r²SCAN disordered spins predicts that Co3Ge (space group Fm-3m, cubic) (transition: Curie) has a Curie temperature T_C in the mean-field approximation from the spin-disordered state of 1246 K.